Computed values

evGW0 from r2SCAN predicts that β-FeSi<sub>2</sub> has a minimum direct band gap (evGW0) of 1.04 eV. Experiment gives it a smallest direct gap of 0.87 eV (β, 77 K, optical measurements).

evGW0 from r2SCAN predicts that Ba3Zr2O7 [I4/mmm] has a minimum direct band gap (evGW0) of 5.65 eV.

evGW0 from r2SCAN gives Y<sub>3</sub>Ba<sub>4</sub>F<sub>17</sub> [P1] a minimum direct band gap (evGW0) of 11.47 eV.

evGW0 from r2SCAN gives SnBeAsP [Cc] a minimum direct band gap (evGW0) of 1.75 eV.

evGW0 from r2SCAN gives BaZr(BO3)2 [R-3] a minimum direct band gap (evGW0) of 7.53 eV.

evGW0 from r2SCAN predicts that Y3SbO7 [Cmcm] has a minimum direct band gap (evGW0) of 6.04 eV.

evGW0 from r2SCAN predicts that TaAlO<sub>4</sub> [C2/m] has a minimum direct band gap (evGW0) of 7.39 eV.

evGW0 from r2SCAN gives Sc3AlO6 [R3] a minimum direct band gap (evGW0) of 7.79 eV.